Simulation summary

Crystal & Symmetry & Case & Method & Result \\
\hline
trigonal TiMoCN & P3m1, no. 156 & +1% uniaxial strain along [0001] & SCAN & density of states within about 0.2 eV of the Fermi level 0.879 states/eV per atom; mean Fermi velocity 2.669 10⁵ m/s \\
tetragonal aluminum tantalate & I4$_{1}$md, no. 109 & +3% biaxial strain in the (001) plane & HSE06@PBE & theoretical band gap 4.75 eV \\
trigonal Cd$_{2}$MgS$_{3}$ & P3m1, no. 156 & - & DFT-PBEsol & static dielectric constant 8.5 \\
Li2TaNbO6 & R3 & +1% uniaxial strain along [0001] & DFT-PBEsol & mean electron effective mass 1.21 electron masses \\